Computed values

Formula	Space group	System	Theory	Result
NaAgF4	#140	temperature: 300	Boltzmann equation in PET-MAD, on a structure that the potential relaxed and DFT didn't	off-diagonal fraction κOD/κL at 300 K (phonon Boltzmann transport, MLFF) 14 %; 4ph share of the total scattering rate of heat-carrying phonons at 300 K (phonon BTE with an ML potential) 16 %; phonon mean-free-path at a normalised accumulated thermal conductivity of 0.5 at 300 K (Peierls–Boltzmann equation, ML interatomic potential) 8.9 nm
M'-YTaO4	#13	temperature: 300	Boltzmann equation in PET-OMAD, on a structure that the potential relaxed and DFT didn't	off-diagonal fraction κOD/κL at 300 K (phonon Boltzmann transport, MLFF) 6 %; 4ph share of the total scattering rate of heat-carrying phonons at 300 K (phonon BTE with an ML potential) 4 %; phonon mean-free-path at a normalised accumulated thermal conductivity of 0.5 at 300 K (Peierls–Boltzmann equation, ML interatomic potential) 18.9 nm
Ba2SrSiO	#62	temperature: 300	Boltzmann equation in PET-MAD, on a structure that the potential relaxed and DFT didn't	off-diagonal fraction κOD/κL at 300 K (phonon Boltzmann transport, MLFF) 16 %; 4ph share of the total scattering rate of heat-carrying phonons at 300 K (phonon BTE with an ML potential) 8 %; phonon mean-free-path at a normalised accumulated thermal conductivity of 0.5 at 300 K (Peierls–Boltzmann equation, ML interatomic potential) 13.1 nm
CaZn2P2	#164	temperature: 300, grain: 50	Boltzmann equation in PET-MAD, on a structure that the potential relaxed and DFT didn't	off-diagonal fraction κOD/κL at 300 K (phonon Boltzmann transport, MLFF) 2 %; 4ph share of the total scattering rate of heat-carrying phonons at 300 K (phonon BTE with an ML potential) 9 %; phonon mean-free-path at a normalised accumulated thermal conductivity of 0.5 at 300 K (Peierls–Boltzmann equation, ML interatomic potential) 39.7 nm; mean phonon thermal conductivity κph at 300 K and 50 nm grain size from the Boltzmann transport equation with a machine-learned interatomic potential 3.47 W/(m K)
PdSnF8	C2	temperature: 300	Boltzmann equation in PET-MAD, on a structure that the potential relaxed and DFT didn't	off-diagonal fraction κOD/κL at 300 K (phonon Boltzmann transport, MLFF) 7 %; 4ph share of the total scattering rate of heat-carrying phonons at 300 K (phonon BTE with an ML potential) 11 %; phonon mean-free-path at a normalised accumulated thermal conductivity of 0.5 at 300 K (Peierls–Boltzmann equation, ML interatomic potential) 18.7 nm
BaSmCuAs2	#186	temperature: 300	Boltzmann equation in PET-OMat, on a structure that the potential relaxed and DFT didn't	off-diagonal fraction κOD/κL at 300 K (phonon Boltzmann transport, MLFF) 6 %; 4ph share of the total scattering rate of heat-carrying phonons at 300 K (phonon BTE with an ML potential) 8 %; phonon mean-free-path at a normalised accumulated thermal conductivity of 0.5 at 300 K (Peierls–Boltzmann equation, ML interatomic potential) 13.5 nm
galenobismutite (PbBi2S4)	-	temperature: 300	Boltzmann equation in PET-OMAD, on a structure that the potential relaxed and DFT didn't	off-diagonal fraction κOD/κL at 300 K (phonon Boltzmann transport, MLFF) 41 %; 4ph share of the total scattering rate of heat-carrying phonons at 300 K (phonon BTE with an ML potential) 14 %; phonon mean-free-path at a normalised accumulated thermal conductivity of 0.5 at 300 K (Peierls–Boltzmann equation, ML interatomic potential) 5.9 nm
SrIF	#62	temperature: 300	Boltzmann equation in PET-MAD, on a structure that the potential relaxed and DFT didn't	off-diagonal fraction κOD/κL at 300 K (phonon Boltzmann transport, MLFF) 8 %; 4ph share of the total scattering rate of heat-carrying phonons at 300 K (phonon BTE with an ML potential) 13 %; phonon mean-free-path at a normalised accumulated thermal conductivity of 0.5 at 300 K (Peierls–Boltzmann equation, ML interatomic potential) 7.9 nm
AlWO4	#71	temperature: 300	Boltzmann equation in PET-MAD, on a structure that the potential relaxed and DFT didn't	off-diagonal fraction κOD/κL at 300 K (phonon Boltzmann transport, MLFF) 2 %; 4ph share of the total scattering rate of heat-carrying phonons at 300 K (phonon BTE with an ML potential) 4 %; phonon mean-free-path at a normalised accumulated thermal conductivity of 0.5 at 300 K (Peierls–Boltzmann equation, ML interatomic potential) 42.6 nm
K2ZnO2	#72	temperature: 300	Boltzmann equation in PET-MAD, on a structure that the potential relaxed and DFT didn't	off-diagonal fraction κOD/κL at 300 K (phonon Boltzmann transport, MLFF) 27 %; 4ph share of the total scattering rate of heat-carrying phonons at 300 K (phonon BTE with an ML potential) 18 %; phonon mean-free-path at a normalised accumulated thermal conductivity of 0.5 at 300 K (Peierls–Boltzmann equation, ML interatomic potential) 1.8 nm
Na2SrHgAs2	Pmc21	temperature: 300	Boltzmann equation in PET-MAD, on a structure that the potential relaxed and DFT didn't	off-diagonal fraction κOD/κL at 300 K (phonon Boltzmann transport, MLFF) 37 %; 4ph share of the total scattering rate of heat-carrying phonons at 300 K (phonon BTE with an ML potential) 18 %; phonon mean-free-path at a normalised accumulated thermal conductivity of 0.5 at 300 K (Peierls–Boltzmann equation, ML interatomic potential) 3.7 nm
AuScS2	#194	temperature: 300	Boltzmann equation in PET-MAD, on a structure that the potential relaxed and DFT didn't	off-diagonal fraction κOD/κL at 300 K (phonon Boltzmann transport, MLFF) 1 %; 4ph share of the total scattering rate of heat-carrying phonons at 300 K (phonon BTE with an ML potential) 9 %; phonon mean-free-path at a normalised accumulated thermal conductivity of 0.5 at 300 K (Peierls–Boltzmann equation, ML interatomic potential) 47.6 nm
RhBO3	R-3c	temperature: 300, grain: 20	Boltzmann equation in PET-MAD, on a structure that the potential relaxed and DFT didn't	off-diagonal fraction κOD/κL at 300 K (phonon Boltzmann transport, MLFF) 1 %; 4ph share of the total scattering rate of heat-carrying phonons at 300 K (phonon BTE with an ML potential) 3 %; phonon mean-free-path at a normalised accumulated thermal conductivity of 0.5 at 300 K (Peierls–Boltzmann equation, ML interatomic potential) 134.0 nm; mean phonon thermal conductivity κph at 300 K and 20 nm grain size from the Boltzmann transport equation with a machine-learned interatomic potential 11.07 W/(m K)
TlCuSnSe3	#162	temperature: 300	Boltzmann equation in PET-MAD, on a structure that the potential relaxed and DFT didn't	off-diagonal fraction κOD/κL at 300 K (phonon Boltzmann transport, MLFF) 23 %; 4ph share of the total scattering rate of heat-carrying phonons at 300 K (phonon BTE with an ML potential) 15 %; phonon mean-free-path at a normalised accumulated thermal conductivity of 0.5 at 300 K (Peierls–Boltzmann equation, ML interatomic potential) 4.4 nm
Ag3Y2Co9O18	#12	temperature: 300	Boltzmann equation in PET-MAD, on a structure that the potential relaxed and DFT didn't	off-diagonal fraction κOD/κL at 300 K (phonon Boltzmann transport, MLFF) 2 %; 4ph share of the total scattering rate of heat-carrying phonons at 300 K (phonon BTE with an ML potential) 4 %; phonon mean-free-path at a normalised accumulated thermal conductivity of 0.5 at 300 K (Peierls–Boltzmann equation, ML interatomic potential) 34.5 nm
AlTaO4	#109	temperature: 300	Boltzmann equation in PET-MAD, on a structure that the potential relaxed and DFT didn't	off-diagonal fraction κOD/κL at 300 K (phonon Boltzmann transport, MLFF) 5 %; 4ph share of the total scattering rate of heat-carrying phonons at 300 K (phonon BTE with an ML potential) 6 %; phonon mean-free-path at a normalised accumulated thermal conductivity of 0.5 at 300 K (Peierls–Boltzmann equation, ML interatomic potential) 26.1 nm
PtGeSe	#198	temperature: 300	Boltzmann equation in PET-MAD, on a structure that the potential relaxed and DFT didn't	off-diagonal fraction κOD/κL at 300 K (phonon Boltzmann transport, MLFF) 1 %; 4ph share of the total scattering rate of heat-carrying phonons at 300 K (phonon BTE with an ML potential) 2 %; phonon mean-free-path at a normalised accumulated thermal conductivity of 0.5 at 300 K (Peierls–Boltzmann equation, ML interatomic potential) 126.8 nm
La2CoAlO6	#148	temperature: 300	Boltzmann equation in PET-MAD, on a structure that the potential relaxed and DFT didn't	off-diagonal fraction κOD/κL at 300 K (phonon Boltzmann transport, MLFF) 10 %; 4ph share of the total scattering rate of heat-carrying phonons at 300 K (phonon BTE with an ML potential) 9 %; phonon mean-free-path at a normalised accumulated thermal conductivity of 0.5 at 300 K (Peierls–Boltzmann equation, ML interatomic potential) 5.0 nm
CsNbMoN4	#173	temperature: 300	Boltzmann equation in PET-OMAD, on a structure that the potential relaxed and DFT didn't	off-diagonal fraction κOD/κL at 300 K (phonon Boltzmann transport, MLFF) 25 %; 4ph share of the total scattering rate of heat-carrying phonons at 300 K (phonon BTE with an ML potential) 24 %; phonon mean-free-path at a normalised accumulated thermal conductivity of 0.5 at 300 K (Peierls–Boltzmann equation, ML interatomic potential) 2.4 nm
BaGa2Te4	#66	temperature: 300, grain: 50	Boltzmann equation in PET-MAD, on a structure that the potential relaxed and DFT didn't	off-diagonal fraction κOD/κL at 300 K (phonon Boltzmann transport, MLFF) 5 %; 4ph share of the total scattering rate of heat-carrying phonons at 300 K (phonon BTE with an ML potential) 8 %; phonon mean-free-path at a normalised accumulated thermal conductivity of 0.5 at 300 K (Peierls–Boltzmann equation, ML interatomic potential) 22.1 nm; mean phonon thermal conductivity κph at 300 K and 50 nm grain size from the Boltzmann transport equation with a machine-learned interatomic potential 0.98 W/(m K)
NaSrLaI6	#163	temperature: 300	Boltzmann equation in PET-MAD, on a structure that the potential relaxed and DFT didn't	off-diagonal fraction κOD/κL at 300 K (phonon Boltzmann transport, MLFF) 37 %; 4ph share of the total scattering rate of heat-carrying phonons at 300 K (phonon BTE with an ML potential) 21 %; phonon mean-free-path at a normalised accumulated thermal conductivity of 0.5 at 300 K (Peierls–Boltzmann equation, ML interatomic potential) 10.6 nm
K3InP2	#49	temperature: 300	Boltzmann equation in PET-MAD, on a structure that the potential relaxed and DFT didn't	off-diagonal fraction κOD/κL at 300 K (phonon Boltzmann transport, MLFF) 15 %; 4ph share of the total scattering rate of heat-carrying phonons at 300 K (phonon BTE with an ML potential) 12 %; phonon mean-free-path at a normalised accumulated thermal conductivity of 0.5 at 300 K (Peierls–Boltzmann equation, ML interatomic potential) 8.1 nm
ordered K0.75Na0.25Ge	#63	temperature: 300	Boltzmann equation in PET-MAD, on a structure that the potential relaxed and DFT didn't	off-diagonal fraction κOD/κL at 300 K (phonon Boltzmann transport, MLFF) 30 %; 4ph share of the total scattering rate of heat-carrying phonons at 300 K (phonon BTE with an ML potential) 13 %; phonon mean-free-path at a normalised accumulated thermal conductivity of 0.5 at 300 K (Peierls–Boltzmann equation, ML interatomic potential) 5.3 nm
CuGa2AsS2	#119	temperature: 300	Boltzmann equation in PET-MAD, on a structure that the potential relaxed and DFT didn't	off-diagonal fraction κOD/κL at 300 K (phonon Boltzmann transport, MLFF) 2 %; 4ph share of the total scattering rate of heat-carrying phonons at 300 K (phonon BTE with an ML potential) 16 %; phonon mean-free-path at a normalised accumulated thermal conductivity of 0.5 at 300 K (Peierls–Boltzmann equation, ML interatomic potential) 127.0 nm
LaPaO4	R-3m	temperature: 300	Boltzmann equation in PET-MAD, on a structure that the potential relaxed and DFT didn't	off-diagonal fraction κOD/κL at 300 K (phonon Boltzmann transport, MLFF) 9 %; 4ph share of the total scattering rate of heat-carrying phonons at 300 K (phonon BTE with an ML potential) 5 %; phonon mean-free-path at a normalised accumulated thermal conductivity of 0.5 at 300 K (Peierls–Boltzmann equation, ML interatomic potential) 12.4 nm
Rb2HfAs2	#72	temperature: 300	Boltzmann equation in PET-OMAD, on a structure that the potential relaxed and DFT didn't	off-diagonal fraction κOD/κL at 300 K (phonon Boltzmann transport, MLFF) 12 %; 4ph share of the total scattering rate of heat-carrying phonons at 300 K (phonon BTE with an ML potential) 20 %; phonon mean-free-path at a normalised accumulated thermal conductivity of 0.5 at 300 K (Peierls–Boltzmann equation, ML interatomic potential) 6.4 nm
LuSF	#129	temperature: 300	Boltzmann equation in PET-MAD, on a structure that the potential relaxed and DFT didn't	off-diagonal fraction κOD/κL at 300 K (phonon Boltzmann transport, MLFF) 5 %; 4ph share of the total scattering rate of heat-carrying phonons at 300 K (phonon BTE with an ML potential) 6 %; phonon mean-free-path at a normalised accumulated thermal conductivity of 0.5 at 300 K (Peierls–Boltzmann equation, ML interatomic potential) 15.9 nm
K3Ca2Sb3	I4cm	temperature: 300	Boltzmann equation in PET-MAD, on a structure that the potential relaxed and DFT didn't	off-diagonal fraction κOD/κL at 300 K (phonon Boltzmann transport, MLFF) 26 %; 4ph share of the total scattering rate of heat-carrying phonons at 300 K (phonon BTE with an ML potential) 12 %; phonon mean-free-path at a normalised accumulated thermal conductivity of 0.5 at 300 K (Peierls–Boltzmann equation, ML interatomic potential) 13.0 nm
RbZn2ScS4	#164	temperature: 300	Boltzmann equation in PET-MAD, on a structure that the potential relaxed and DFT didn't	off-diagonal fraction κOD/κL at 300 K (phonon Boltzmann transport, MLFF) 3 %; 4ph share of the total scattering rate of heat-carrying phonons at 300 K (phonon BTE with an ML potential) 9 %; phonon mean-free-path at a normalised accumulated thermal conductivity of 0.5 at 300 K (Peierls–Boltzmann equation, ML interatomic potential) 29.3 nm
Ir2Te3	#60	temperature: 300	Boltzmann equation in PET-MAD, on a structure that the potential relaxed and DFT didn't	off-diagonal fraction κOD/κL at 300 K (phonon Boltzmann transport, MLFF) 1 %; 4ph share of the total scattering rate of heat-carrying phonons at 300 K (phonon BTE with an ML potential) 3 %; phonon mean-free-path at a normalised accumulated thermal conductivity of 0.5 at 300 K (Peierls–Boltzmann equation, ML interatomic potential) 62.6 nm
CaMgGeO4 olivine	-	temperature: 300	Boltzmann equation in PET-MAD, on a structure that the potential relaxed and DFT didn't	off-diagonal fraction κOD/κL at 300 K (phonon Boltzmann transport, MLFF) 5 %; 4ph share of the total scattering rate of heat-carrying phonons at 300 K (phonon BTE with an ML potential) 3 %; phonon mean-free-path at a normalised accumulated thermal conductivity of 0.5 at 300 K (Peierls–Boltzmann equation, ML interatomic potential) 38.3 nm
NaBaBi	#189	temperature: 300	Boltzmann equation in PET-MAD, on a structure that the potential relaxed and DFT didn't	off-diagonal fraction κOD/κL at 300 K (phonon Boltzmann transport, MLFF) 5 %; 4ph share of the total scattering rate of heat-carrying phonons at 300 K (phonon BTE with an ML potential) 15 %; phonon mean-free-path at a normalised accumulated thermal conductivity of 0.5 at 300 K (Peierls–Boltzmann equation, ML interatomic potential) 19.5 nm